* c-silicon, substitutional Re dopant, M<sub>tot</sub> = 1 μ_B at q = 0, M<sub>tot</sub> = 0 μ_B at q = -1: r2SCAN + one-dimensional multiphonon theory with HSE06 coupling (remark: from an extrapolated curve; other routes probably dominate; depends on where the coupling is taken; such values missed their lab check badly, and real capture can be far faster) direct multiphonon-emission cross section for valence-band hole capture at 300 K, q = -1 7.3e-20 cm²
* freestanding monolayer h-BN with Co substituted at the N site: rev-vdW-DF2 (remark: the conduction band edge is a weakly bound state; such values missed their lab check) (+/0) thermodynamic transition level below the conduction band edge 4.39 eV, (0/−) thermodynamic transition level below the conduction band edge 0.35 eV
* monoclinic tungsten trioxide in No. 14, Ru-for-W substitution: HSE06 maximum stable charge state 2 e
* monoclinic hafnium oxide in No. 14, In-for-Hf substitution, -1 charge state, 1 × 10²⁰ defects per cm³, excluding scattering by free carriers, isotropic average: HSE06 (partly with r2SCAN force constants) + T-matrix and Boltzmann transport (remark: the same calculation in r2SCAN missed its lab check on dopants that give free carriers; the defect's scattering is probably a little low; the host's anharmonic force constants fit less well than usual) κ<sub>ph</sub> at T = 200 K 19.8 W m-1 K-1, κ<sub>ph</sub> at T = 400 K 9.18 W m-1 K-1, κ<sub>ph</sub> at T = 600 K 6.19 W m-1 K-1
* Dy-substituted polar orthorhombic ZrO<sub>2</sub> with Dy on 18.8% of cation sites and 4.69% of the O sites vacant to compensate it, zero external stress, random alloy modelled by one Zr<sub>26</sub>Dy<sub>6</sub>O<sub>61</sub> SQS: r2SCAN+rVV10 (remark: not checked against measurements; the polar phase is strongly distorted; a more distorted form of the stress-free polar phase is lower; 4f levels left out) computed bandgap energy (counting any defect levels) 3.90 eV
* gas-phase reaction GaCl2I → GaClI + Cl: ωB97M-V//PBE0-D3(BJ) (remark: not checked against measurements) DH_298 (bond dissociation enthalpy) 391.0 kJ mol⁻¹, G(products) − G(reactants) at 298 K and 1 bar 349 kJ mol⁻¹, G(products) − G(reactants) at 500 K and 1 bar 320 kJ mol⁻¹, G(products) − G(reactants) at 700 K and 1 bar 291 kJ mol⁻¹
* unsupported 6-cation-layer (010) slab cleaved from ferroelectric o-ZrO<sub>2</sub> (Pca21), polar c axis, coverage of 1 H<sub>2</sub>O per 27 Å² on each face: one-shot HSE06 on r2SCAN+rVV10 orbitals and geometries (remark: not checked against measurements; sensitive to the arrangement of H) ionisation energy minus that of the adsorbate-free film (taken from the bulk valence band edge, mean of both sides) -0.74 eV
* cluster of 5 Ni atoms on a single layer of 1T-HfS<sub>2</sub>, lowest-energy structure found, unreacted with the surface: rev-vdW-DF2 (remark: the same calculation in r2SCAN+rVV10 missed its lab check; rests on an intact structure that is metastable against reacting with the surface) E<sub>b</sub> = [n E<sub>adatom</sub>/slab − E<sub>cluster</sub>/slab − (n − 1) E<sub>slab</sub>]/n -0.36 eV, detachment energy of one atom to an isolated adatom -0.33 eV, energy per atom relative to the bulk metal 0.79 eV, splitting energy into 3-atom + 2-atom adsorbed clusters -0.05 eV
* initially bare InP(110), after adsorbing 8.2 HCl per nm², 1.47 nm² cell: r2SCAN+rVV10 (remark: a rebuilt layer, which a real surface needn't reach) mean Bader charge before the modification, lifted surface P bonded to 2 H of the added atoms -0.82 e, mean Bader charge on the modified surface, lifted P bonded to 2 added H 0.78 e, average pre-modification P–In bond distance over the unbroken backbonds of lifted surface P coordinated to 2 added H 2.509 angstrom, mean bond length after surface treatment for the retained back bonds to indium of a lifted surface phosphorus atom binding 2 added H 2.559 angstrom
* RhO(acac) adsorbed on Rh(111), acac: acetylacetonate: rev-vdW-DF2 (remark: this method missed its lab check) formation energy relative to Rh(s), CH<sub>4</sub>(g), H<sub>2</sub>O(g) and H<sub>2</sub>(g) 5.45 eV
* amorphous SiO<sub>2</sub> film surface with an areal OH density of 4.1/nm², reaction C4H10O3P* + H* → BuPO3H2 at a full inhibitor layer of butylphosphonic acid (bound by BuPO3H2 + OH* → PC4H10O3* + H2O; 3.4 per nm²), 1.45 nm² supercell: transition-state theory on HSE06-D3(BJ)//r2SCAN+rVV10 (remark: r2SCAN+rVV10 missed its lab check on layers' densities and losses; one patch of a glass that a learned potential made; other bonds change too; the loss may only thin the layer; the slab has a lower form) log10 of the net rate per site in s⁻¹ at 150 °C, for this reaction in the absence of competing ones -23.2, log10 of the net rate per site in s⁻¹ at 250 °C, for this reaction in the absence of competing ones -14.7, log10 of the net rate per site in s⁻¹ at 350 °C, for this reaction in the absence of competing ones -9.0, log10 of the net rate per site in s⁻¹ at 450 °C, for this reaction in the absence of competing ones -4.9
* diamond-structure Si (Fd-3m) in which Te replaces 0.781% of the atoms (N_Te = 3.9×10²⁰ cm⁻³), neutral dopants in a periodic supercell, undoped r2SCAN lattice parameters, without SOC: r2SCAN (remark: not checked against measurements) free electrons per dopant 2
* 4H-silicon carbide, O-for-C substitution adjacent to a N-for-C substitution, 4H polytype, charge 0, spin 1/2, on the hexagonal site of C and the quasi-cubic site of C, about Cs symmetry, nucleus: Si with 2 C at 1.87 Å and 1 Si at 2.47 Å, with the most spin: DD-PBE0 on HSE06 geometries (remark: this charge is never the stable one; the isotropic part lacks core polarization) isotropic hyperfine interaction with the ²⁹Si nucleus -642 MHz, anisotropic ²⁹Si hyperfine constant b (A∥ = a + 2b) -57.0 MHz
* hexagonal osmium in No. 194, H–vacancy complex, H coordinated by 3 Os, vacancy formation energy included, H referenced to gas-phase H<sub>2</sub>: r2SCAN+rVV10 on rescaled r2SCAN geometries (remark: not checked against measurements) solution energy E<sub>sol</sub> excluding zero-point energy 3.43 eV, E<sub>sol</sub> incl. r2SCAN ZPE 3.47 eV
* amorphous InGaZnO<sub>4</sub> (a-InGaZnO<sub>4</sub>), O atom (neighbours Ga at 1.87 Å (which has 4 O), Zn at 2.07 Å (2 O), In at 2.16 Å (5 O), Zn at 2.17 Å (4 O); 3.56 Å from the defect) at an O vacancy holding one H (charge -1; as H on metal; the missing O was bonded to 1 Ga and 2 Zn; nearest metals Zn at 1.9 Å, Ga at 2.0 Å, Zn at 2.1 Å, Ga at 2.6 Å and Zn at 2.9 Å): HSE06 ΔSCF on r2SCAN geometries (remark: not checked against measurements; a learned potential made the glass; metals trap two of the electrons, and in HSE06 such forms are almost never as stable as charge +1; includes a lasting rearrangement of the glass; without the cell's charged background, about 0.2 eV higher per unit of positive charge) O 1s core-level binding energy shift relative to the O average in the defect-free film 0.44 eV
* SrF2(111), reaction Sr* + pyridine(g) → Sr(py)* (py = pyridine) at a top Sr atom (originally bonded to 7 F), 1.29 nm² cell: RPBE//r2SCAN+rVV10 (remark: not checked against measurements) reaction energy of the ligand uptake step -0.15 eV
* bare Ge(001)-2×1 surface, reaction PH3(g) → PH2* + H* (dissociative adsorption; PH2 goes to the Ge atom and H to the P atom) at the two atoms of one dimer (bare Ge and bare P), 2.56 nm² surface cell: HSE06-D3(BJ)//r2SCAN+rVV10 (remark: r2SCAN+rVV10 missed its lab check on barriers; its electronic state is in doubt) transition-state energy relative to the separated reactants -0.10 eV, reverse barrier height E<sub>b</sub>,rev 1.34 eV
* asymmetric high-angle grain boundary in bcc Mo, Σ33 (-2 -13 5)/(-3 -3 2), 33.6°, with interstitial C impurity, rank 16 among 76 sites, lowest MLIP energy first, solute density 0.72 nm⁻²: PBEsol + Landauer transport (remark: the same calculation in r2SCAN missed its lab check on pure metals' clean boundaries) additional specific resistance due to the solute 0.056 fΩ m², specific resistance 0.869 fΩ m², mean electron reflection probability for incidence from the (-2 -13 5) grain 52.6 %, mean electron reflection probability for incidence from the (-3 -3 2) grain 51.8 %, Landauer conductance per unit area 0.6001 ×10¹⁵ S/m²
* O dangling bond (backed by one Ge) near the interface of GeO2 on Ge(001), 5.0 Å into the amorphous GeO2 from interface 2, total charge 0, reaction: O-H + H′2 → O-H′ + HH′: r2SCAN (remark: one path at one site in one model; not checked against measurements) ΔE<sub>IS</sub> relative to a lone neutral passivated DB and H<sub>2</sub> gas -0.05 eV, transition state (TS) energy with the non-interacting neutral passivated defect and H<sub>2</sub> gas molecule as the reference 2.73 eV, final-state energy relative to the isolated neutral passivated site and gas-phase H<sub>2</sub> -0.05 eV
* initially bare Ag(100), after adsorbing 9.0 Cl per nm², removal of one surface atom as AgCl(g), 1.33 nm² cell: r2SCAN+rVV10 (remark: not checked against measurements; a rebuilt layer, which a real surface needn't reach; an upper bound) energy required for removal at the least strongly held site found, any ligands being taken from the surface 2.60 eV
* adsorbed gold cluster of 2 atoms on clean ZrN(100), lowest-energy 2D structure, lying flat: r2SCAN+rVV10 shortest Au-Au bond length in the cluster 2.89 angstrom, d<sub>min</sub> to surface Zr 2.90 angstrom, Bader net charge on the supported cluster (positive = electron-deficient) -1.34 e, cluster-projected net spin moment, Hirshfeld scheme 0.0 Bohr magnetons, binding energy of the cluster to the surface, relative to the free cluster in the same frozen geometry (positive if bound) 5.26 eV
* gaseous RuCpMe(CO)⁻, doublet, anion of: carbonyl(cyclopentadienyl)(methyl)ruthenium: ωB97X-D3(BJ) Hirshfeld atomic charge of Ru 0.20 e, Hirshfeld partial charge on the cyclopentadienyl (Cp) ligand -0.49 e, net Hirshfeld charge on the Me ligand -0.36 e, Hirshfeld charge of the carbonyl ligand -0.36 e, Hirshfeld atomic spin population of ruthenium 0.79, cyclopentadienyl ligand spin population from Hirshfeld analysis 0.11
* amorphous InGaZnO_x (In/Ga/Zn molar ratio 2/1/1), Zn atom (neighbours O at 1.98, 2.00 and 2.01 Å; H at 1.64 Å; nearest metal Zn at 2.96 Å; 1.64 Å from the defect) at interstitial H (charge -1; as H on metal; nearest metals Zn at 1.6 Å, In at 2.0 Å, In at 2.4 Å, Zn at 2.8 Å and Ga at 3.7 Å): HSE06 ΔSCF on r2SCAN geometries (remark: not checked against measurements; a learned potential made the glass; usually not the lowest form at this charge; includes a lasting rearrangement of the glass; without the cell's charged background, about 0.2 eV higher per unit of positive charge) Zn 2p core-level binding energy shift relative to the Zn average in the defect-free film 0.04 eV
* Hf<sub>0.5</sub>Zr<sub>0.5</sub>O<sub>2</sub> in the monoclinic P21/c phase with cation-site fractions of 12.5% Gd and 6.25% Ge and a compensating O-site vacancy fraction of 3.12%, zero external stress, random alloy modelled by one Hf<sub>13</sub>Zr<sub>13</sub>Gd<sub>4</sub>Ge<sub>2</sub>O<sub>62</sub> SQS: r2SCAN+rVV10 average Bader charge per Gd atom 2.21 e, average Bader charge per Hf atom 2.71 e, average Bader charge per Zr atom 2.68 e, average Bader charge per Ge atom 2.49 e, average Bader charge per O atom -1.35 e
* amorphous Si4O5N2, reaction Si-N + H2O → Si-OH + H-N of one molecule with one Si-N bond, at one 1.84 Å bond picked for a low transition state and for a low product, with the attacked Si bonded to 3 O and 1 N, and the leaving N to 3 Si at angles of 110° and 142° to the bond, before the molecule comes: r2SCAN+rVV10 (remark: a learned potential made the glass) Bader charge on the attacked Si atom 3.19 e, q<sub>Bader</sub>(leaving N) -2.26 e
* dissociative ionization of gas-phase ICl<sub>2</sub> by electron impact to give ICl⁺ + Cl + 2e⁻: ωB97M-V//ωB97X-D3(BJ) (remark: not checked against measurements) thermochemical onset at 0 K 10.77 eV
* gaseous GeCl(NH2), name: amidochlorogermanium: CCSD(T)//ωB97X-D3(BJ) (remark: not checked against measurements) VIE 10.02 eV, adiabatic ionisation potential (AIP) 9.55 eV, vertical electron affinity EA_v 0.08 eV, electron affinity (adiabatic) 0.51 eV, vertical detachment energy of the anion 1.34 eV
* aqueous [Ni(CO3)(H2O)4], distorted octahedral, triplet, ligand bound by 2 O; ligand, in any protonation state: carbonate: B3LYP-D4/C-PCM with no outer waters O–H bond length for the most positively charged H 0.971 angstrom, zero-point vibrational energy 300.4 kJ mol⁻¹, number of atoms coordinated to Ni 6
* Al vacancy on Al/Y-terminated D019 Al3Y(10-10), ideal surface with the energetically preferred termination: PBEsol (remark: the same calculation in r2SCAN missed its lab check on pure metals' adatoms) diffusion barrier E<sub>m</sub> along [001] 0.89 eV, sum of formation and migration energies for diffusion along [001], stoichiometric composition at 300 °C 1.99 eV
* gas-phase reaction Mo(O)HBr3 → MoOBr2 + HBr: ωB97M-V (remark: not checked against measurements; unsure, as CCSD(T) disagrees; the program warned about an electronic state; the products need a change of spin) Δ‡H at 298 K (one step) 60.2 kJ mol⁻¹, ΔG^‡ for one step at 298 K, 1 bar 57 kJ mol⁻¹, ΔG^‡ for one step at 500 K, 1 bar 54 kJ mol⁻¹, ΔG^‡ for one step at 700 K, 1 bar 53 kJ mol⁻¹, one-step activation entropy at 298 K and 1 bar 12 J/(mol K)
* β-gallium oxide in No. 12, Zn-for-Ga substitution, charge +1, spin 1, on the Ga site with 4 O at a mean 1.84 Å, about Cs symmetry, nucleus: Ga with 4 O at 1.82 to 1.87 Å, 3.22 Å from the atom with the most spin, mean of 2 alike: HSE06 ⁶⁹Ga quadrupolar coupling constant C<sub>Q</sub> 20.9 MHz, EFG asymmetry parameter η 0.81, Voronoi spin population of the atom -0.003 electrons, local s-channel spin population (PAW-sphere projection) -0.002 electrons, p-projected spin magnetization within the atom's PAW sphere -0.003 electrons, integrated d spin density inside the atomic PAW sphere 0.001 electrons
* amorphous InGaZnO_x (In/Ga/Zn molar ratio 1/1/4), O atom (bonded to 4 Zn; 2.58 Å from the defect) at an O vacancy holding one H (charge -1; as H on metal; the missing O was bonded to 1 Ga and 2 Zn; nearest metals Zn at 1.6 Å, Zn at 1.7 Å, Zn at 2.1 Å, Zn at 2.2 Å and Zn at 3.3 Å): r2SCAN (remark: not checked against measurements; a learned potential made the glass; it may ionize in a larger cell; metals trap two of the electrons, and in HSE06 such forms are almost never as stable as charge +1; includes a lasting rearrangement of the glass; without the cell's charged background, about 0.2 eV higher per unit of positive charge; with the core hole its sign may differ) initial-state O 1s binding energy relative to the average for oxygen in the defect-free film -0.11 eV, O 1s binding energy shift in the initial-state approximation, relative to the same atom without the defect -0.12 eV